DFT results

crystal	system	method	remark	O 1s BE (vs. E_vac of the adsorbate-free surface, one-point calibration to experiment) [eV]	O 1s core-level shift with respect to the substrate line [eV]
α-cristobalite SiO2(101) with 4.9 single silanols per nm²	surface O atom (bonded to H and Si, and to Hf of the adsorbate; 0.1 Å above the adsorbate-free surface's top heavy atom) beside the adsorbed product of the step O-Hf(C5H5)(NMe2)2* + H → O-Hf(C5H5)(NMe2)* + HNMe2 (earlier: HfCp(NMe2)3 binds at O-H and loses NMe2 as HNMe2), coverage 0.61 per nm²	PBEsol ΔSCF on r2SCAN+rVV10 geometries	its lab check passed, but had no case like this; the product may have lower forms; less sure, as electrons probably drifted into a level that the hole pulls down	538.98	1.04